Task: estimate the PBEsol result for HfN in P63/mmc.
Answer: elastic shear modulus 189 GPa and modulus of elasticity 462 GPa
In experiments on HfN (Fm-3m), the shear modulus is 141 GPa (isotropic average). In experiments on HfN (rock salt, Fm-3m), the Young's modulus is 498 GPa (orientation average from single-crystal elastic constants).

Q: What does r2SCAN+rVV10 give for CaInN in Cmcm?
A: The elastic shear modulus is 63 GPa and the modulus of elasticity is 151 GPa.

Q: What does r2SCAN give for magnesium zirconate in R3c?
A: The mass density is 4.73 g/cm3, the formation energy with respect to competing phases is 48 meV per atom and the atomisation energy per atom is 6.57 eV per atom.

Task: estimate the r2SCAN result for Lu3CuGeS7 in P63.
Answer: atomic volume 19.9 Å3/atom

Q: What does r2SCAN+rVV10 give for GdAu15Se16 in P2/m?
A: The atomic volume is 23.8 Å3/atom.

Q: What does r2SCAN give for LaNi2P2 in I4/mmm?
A: The mass density is 6.59 g/cm3, the atomisation energy per atom is 5.06 eV per atom and the D(EF) is 0.624 per eV per atom.

Task: estimate the r2SCAN+U result for the (021) surface of CoOF in Pmn21 (remark: may be polar).
Answer: specific surface energy 0.87 J/m^2

Q: What does r2SCAN give for Ni3Pt2 in P-1?
A: The site magnetic moment (max.) is 0.95 Bohr magnetons, the saturation magnetisation μ_0M_s is 0.59 T, the magnitude of the spin polarization at the Fermi level is 66 % and the lowest energy among non-FM spin configurations, referenced to FM is 29 meV per magnetic atom.

Task: estimate the HSE06 result for HgBeF4 in Ama2.
Answer: calculated band-gap energy 4.70 eV

Task: estimate the r2SCAN result for Ni7Si in Fm-3m.
Answer: elastic shear modulus 104 GPa and modulus of elasticity 271 GPa

Task: estimate the r2SCAN result for Mg5RhPd5Pb in P4/mmm.
Answer: mass density 8.22 g/cm3, formation energy with respect to competing phases 46 meV per atom, atomisation energy per atom 3.69 eV per atom and D(EF) 0.42 per eV per atom

Task: estimate the r2SCAN result for HgZr(BO3)2 in R-3.
Answer: bulk modulus 136 GPa